DFT results

At the r2SCAN level, NiPt4Cu3 (I4/mmm) shows a Ni 3d partial density of states at the Fermi level per eV per Ni atom of 1.08, a Pt 5d partial density of states at the Fermi level per eV per Pt atom of 0.58 and a Cu 3d partial density of states at the Fermi level per eV per Cu atom of 0.32.
According to r2SCAN, Co<sub>4</sub>Pt<sub>3</sub>Rh (C2/m) has a Co 3d partial density of states at the Fermi level per eV per Co atom of 0.66, a Rh 4d partial density of states at the Fermi level per eV per Rh atom of 0.84 and a Pt 5d partial density of states at the Fermi level per eV per Pt atom of 0.44.
At the r2SCAN level, ScNi4B4 (P42/nmc) shows a Sc 3d partial density of states at the Fermi level per eV per Sc atom of 0.81, a Ni 3d partial density of states at the Fermi level per eV per Ni atom of 0.67 and a B 2p partial density of states at the Fermi level per eV per B atom of 0.35.
At the r2SCAN level, Mg8In2Ga3 (Cmmm) shows an In 5s partial density of states at the Fermi level per eV per In atom of 0.043, an In 5p partial density of states at the Fermi level per eV per In atom of 0.99, a Ga 4s partial density of states at the Fermi level per eV per Ga atom of 0.11 and a Ga 4p partial density of states at the Fermi level per eV per Ga atom of 0.61.
According to r2SCAN, Sc2RuCuGa4 (Amm2) has a Sc 3d partial density of states at the Fermi level per eV per Sc atom of 0.83, a Ru 4d partial density of states at the Fermi level per eV per Ru atom of 0.77, a Cu 3d partial density of states at the Fermi level per eV per Cu atom of 0.10, a Ga 4s partial density of states at the Fermi level per eV per Ga atom of 0.037 and a Ga 4p partial density of states at the Fermi level per eV per Ga atom of 0.31.
According to r2SCAN, VMo3P2 (Immm) has a V 3d partial density of states at the Fermi level per eV per V atom of 0.71, a Mo 4d partial density of states at the Fermi level per eV per Mo atom of 0.64 and a P 3p partial density of states at the Fermi level per eV per P atom of 0.056.
According to r2SCAN, hollandite BaO<sub>12</sub>Ru<sub>6</sub> (P4/n) has a Ba 5d partial density of states at the Fermi level per eV per Ba atom of 0.024, a Ru 4d partial density of states at the Fermi level per eV per Ru atom of 0.72 and an O 2p partial density of states at the Fermi level per eV per O atom of 0.096.
At the r2SCAN level, V3Rh2Pt3 (Immm) shows a V 3d partial density of states at the Fermi level per eV per V atom of 0.98, a Rh 4d partial density of states at the Fermi level per eV per Rh atom of 0.46 and a Pt 5d partial density of states at the Fermi level per eV per Pt atom of 0.27.
At the r2SCAN+U level, Ni3Cr(PO4)4 (Pm) shows a Ni 3d partial density of states at the Fermi level per eV per Ni atom of 0.12, a Cr 3d partial density of states at the Fermi level per eV per Cr atom of 0.33, a P 3p partial density of states at the Fermi level per eV per P atom of 0.004 and an O 2p partial density of states at the Fermi level per eV per O atom of 0.11.
According to r2SCAN, Au<sub>5</sub>Ca<sub>4</sub>Y (P4/mmm) has a Ca 3d partial density of states at the Fermi level per eV per Ca atom of 0.64, an Y 4d partial density of states at the Fermi level per eV per Y atom of 0.82 and an Au 5d partial density of states at the Fermi level per eV per Au atom of 0.060.
At the r2SCAN level, Ca<sub>2</sub>Ge<sub>4</sub>Sr (Immm) shows a Sr 4d partial density of states at the Fermi level per eV per Sr atom of 0.22, a Ca 3d partial density of states at the Fermi level per eV per Ca atom of 0.35, a Ge 4s partial density of states at the Fermi level per eV per Ge atom of 0.059 and a Ge 4p partial density of states at the Fermi level per eV per Ge atom of 0.32.
According to r2SCAN, ScCu4In (F-43m) has a Sc 3d partial density of states at the Fermi level per eV per Sc atom of 0.13, a Cu 3d partial density of states at the Fermi level per eV per Cu atom of 0.019, an In 5s partial density of states at the Fermi level per eV per In atom of 0.001 and an In 5p partial density of states at the Fermi level per eV per In atom of 0.13.
According to r2SCAN, Zr4Fe2Ga5 (P2/m) has a Zr 4d partial density of states at the Fermi level per eV per Zr atom of 0.68, a Fe 3d partial density of states at the Fermi level per eV per Fe atom of 0.46, a Ga 4s partial density of states at the Fermi level per eV per Ga atom of 0.020 and a Ga 4p partial density of states at the Fermi level per eV per Ga atom of 0.23.
At the r2SCAN level, Sc4HfN5 (Immm) shows a Sc 3d partial density of states at the Fermi level per eV per Sc atom of 0.20, a Hf 5d partial density of states at the Fermi level per eV per Hf atom of 0.28 and a N 2p partial density of states at the Fermi level per eV per N atom of 0.044.
According to r2SCAN, Ga<sub>2</sub>GePtSr (Imm2) has a Sr 4d partial density of states at the Fermi level per eV per Sr atom of 0.33, a Pt 5d partial density of states at the Fermi level per eV per Pt atom of 0.31, a Ga 4s partial density of states at the Fermi level per eV per Ga atom of 0.049, a Ga 4p partial density of states at the Fermi level per eV per Ga atom of 0.23, a Ge 4s partial density of states at the Fermi level per eV per Ge atom of 0.034 and a Ge 4p partial density of states at the Fermi level per eV per Ge atom of 0.32.
According to r2SCAN, Mg<sub>2</sub>P<sub>2</sub>Ru<sub>5</sub>Si (P4/mbm) has a Ru 4d partial density of states at the Fermi level per eV per Ru atom of 0.70, a Si 3p partial density of states at the Fermi level per eV per Si atom of 0.10 and a P 3p partial density of states at the Fermi level per eV per P atom of 0.090.